Simulation summary

Formula  Symmetry  Theory  Surface energy [J/m2]
monoclinic Li$_{5}$Mg$_{2}$Ag$_{5}$(001)  C2/m  r²SCAN  0.8